Compound  System  Functional  Remark  ¹¹⁵In NQCC (C_Q) [MHz]
amorphous In-Ga-Zn oxide (In:Ga:Zn = 1:2:1)  In atom (bonded to 5 O; 2.81 Å from the defect) at an O vacancy holding one H (charge +1; as H on metal; the missing O was bonded to 2 In and 1 Ga; nearest metals In at 2.0 Å, In at 2.1 Å, Ga at 3.0 Å, In at 3.3 Å and Zn at 3.3 Å)  LAK on r2SCAN geometries  such values missed their lab check, which had only other elements; a learned potential made the glass  294